DFT results

* monoclinic BaCaMn4As4 (space group Pm), (001) plane strained biaxially by +1%: HSE electronic density of states near the Fermi level (within about 0.2 eV) 0.153 states/eV per atom, maximum local spin moment 4.171 μB
* orthorhombic Fe2CoAl2Ga2 (space group Fmmm): GGA-PBEsol electronic density of states near the Fermi level (within about 0.2 eV) 0.457 states/eV per atom
* tetragonal Mo4IrRhCu2 (space group P4/mmm): r²SCAN+SOC electronic density of states near the Fermi level (within about 0.2 eV) 1.007 states/eV per atom
* hexagonal UHg2 (space group P6/mmm): GGA-PBEsol electronic density of states near the Fermi level (within about 0.2 eV) 1.468 states/eV per atom, average electron speed at the Fermi level 1.948 10⁵ m/s, spin polarization P close to the Fermi level 62.31 %, maximum local spin moment 2.860 μB
* tetragonal LiTiSn2O6 (space group I4/m): r²SCAN electronic density of states near the Fermi level (within about 0.2 eV) 0.238 states/eV per atom
* monoclinic HfTaW2C4 (space group C2/m): vdW-DF-cx electronic density of states near the Fermi level (within about 0.2 eV) 0.224 states/eV per atom
* trigonal PdTe2 (space group P-3m1), +3% biaxial strain in (10-10), no Poisson relaxation: MGGAC electronic density of states near the Fermi level (within about 0.2 eV) 0.444 states/eV per atom, average electron speed at the Fermi level 5.501 10⁵ m/s
* cubic Mn4N (space group Pm-3m), (110) plane strained biaxially by +1.5%: LDA electronic density of states near the Fermi level (within about 0.2 eV) 0.951 states/eV per atom, spin polarization P close to the Fermi level 55.98 %, maximum local spin moment 2.717 μB, magnetocrystalline anisotropy energy E_MCA (positive favors an easy axis) -0.003 meV atom⁻¹, magnetocrystalline anisotropy constant K (K > 0 for an easy axis) -0.047 MJ/m³, element-resolved orbital moment for the most magnetic element 0.019 μB; vs experiment: Mn4N (Pm-3m): magnetic anisotropy constant 0.11 MJ/m³ (uniaxial, perpendicular easy axis, 10 nm epitaxial film on SrTiO3); unstrained Mn4N (ε, Pm-3m): ordered moment 3.53 μB (for Mn, 300 K, corner site Mn I (0,0,0), neutron diffraction)
* hexagonal LuV2 (space group P6/mmm): GGA-PBEsol electronic density of states near the Fermi level (within about 0.2 eV) 1.225 states/eV per atom, average electron speed at the Fermi level 2.332 10⁵ m/s, G_VRH 36.65 GPa, aggregate Young's modulus Y (VRH) 99.32 GPa, second-order elastic constant C11 180.1 GPa, second-order elastic constant C12 87.51 GPa
* cubic Cr3Co (space group Pm-3n), -1.6% [001] uniaxial strain: LDA electronic density of states near the Fermi level (within about 0.2 eV) 1.652 states/eV per atom, spin polarization P close to the Fermi level -2.92 %, maximum local spin moment 0.296 μB
* L10 VRh: optB88-vdW electronic density of states near the Fermi level (within about 0.2 eV) 1.077 states/eV per atom, average electron speed at the Fermi level 4.468 10⁵ m/s
* cubic LiMnAu2 (space group Fm-3m): WC electronic density of states near the Fermi level (within about 0.2 eV) 0.470 states/eV per atom, average electron speed at the Fermi level 7.431 10⁵ m/s, spin polarization P close to the Fermi level -33.30 %, maximum local spin moment 3.744 μB
* orthorhombic MoAu2 (space group Cmcm), with the lattice vectors of MoPd2: r²SCAN electronic density of states near the Fermi level (within about 0.2 eV) 0.748 states/eV per atom
* WIrNi4 (space group F-43m), -0.5% biaxial strain in the (001) plane: optB88-vdW electronic density of states near the Fermi level (within about 0.2 eV) 1.047 states/eV per atom
* Mn3Cu2Zn3 (space group Immm): r²SCAN electronic density of states near the Fermi level (within about 0.2 eV) 0.426 states/eV per atom, spin polarization P close to the Fermi level -43.86 %, maximum local spin moment 3.853 μB
* cubic Mo3Au (space group Pm-3n): HSE12s electronic density of states near the Fermi level (within about 0.2 eV) 0.628 states/eV per atom
* tetragonal CaCrIrGe2 (space group I-4m2): r²SCAN electronic density of states near the Fermi level (within about 0.2 eV) 0.345 states/eV per atom, spin polarization P close to the Fermi level 0.21 %, maximum local spin moment 3.088 μB, element-resolved orbital moment for the most magnetic element 0.044 μB
* NiCuAg (space group Imma), at 4.5 GPa: HSE electronic density of states near the Fermi level (within about 0.2 eV) 0.371 states/eV per atom
* trigonal NiCu2 (space group P-3m1): LDA electronic density of states near the Fermi level (within about 0.2 eV) 0.603 states/eV per atom, average electron speed at the Fermi level 4.735 10⁵ m/s
* monoclinic RhCu2Al4 (space group C2/m): r²SCAN electronic density of states near the Fermi level (within about 0.2 eV) 0.323 states/eV per atom
* orthorhombic FePt2Pd (space group Pmmm): r²SCAN electronic density of states near the Fermi level (within about 0.2 eV) 0.664 states/eV per atom, average electron speed at the Fermi level 4.625 10⁵ m/s, spin polarization P close to the Fermi level -25.64 %, G_VRH 67.75 GPa, aggregate Young's modulus Y (VRH) 184.5 GPa, maximum local spin moment 3.459 μB
* Ru5RhPt2 (space group P3m1), +0.75% uniaxial strain along [11-20]: mBEEF electronic density of states near the Fermi level (within about 0.2 eV) 1.000 states/eV per atom
* tetragonal ZnGa6Al (space group P4/mmm), P = 10 GPa: OFR2 electronic density of states near the Fermi level (within about 0.2 eV) 0.371 states/eV per atom
* tetragonal Hf8In (space group I4/mmm), with the lattice vectors of Ti8In: GGA-PBEsol electronic density of states near the Fermi level (within about 0.2 eV) 0.768 states/eV per atom
* orthorhombic Ta2SnSe4 (space group Imm2): rev-vdW-DF2 electronic density of states near the Fermi level (within about 0.2 eV) 0.388 states/eV per atom
* tetragonal Nb3MoRu2 (space group P4/mmm), (001) plane strained biaxially by -2%: LDA electronic density of states near the Fermi level (within about 0.2 eV) 0.822 states/eV per atom
* ZrMoSe4 (space group Cm), on the lattice of TiMoSe4: HSE06+D3(BJ) electronic density of states near the Fermi level (within about 0.2 eV) 0.203 states/eV per atom
* rhombohedral W3Ru2 (space group R-3m): MS-B86bl electronic density of states near the Fermi level (within about 0.2 eV) 0.694 states/eV per atom
* NiCu4Al2 (space group R-3m), +2.4% uniaxial strain along [11-20]: GGA-PBEsol electronic density of states near the Fermi level (within about 0.2 eV) 0.373 states/eV per atom, energy relative to the unstrained structure 2.084 meV atom⁻¹, axial stress under uniaxial loading (tensile positive) 2.442 GPa
* CeSi2 (space group I41/amd): r²SCAN electronic density of states near the Fermi level (within about 0.2 eV) 1.488 states/eV per atom
* Ni4In3Sn2Sb (space group P3m1), on the lattice of Pd4In3Sn2Sb: revTPSS electronic density of states near the Fermi level (within about 0.2 eV) 0.453 states/eV per atom
* D019 MoIr3: EV93 (remark: doubtful: the average over energy may be far from the value at the Fermi level itself, and can even change the other way) electronic density of states near the Fermi level (within about 0.2 eV) 0.608 states/eV per atom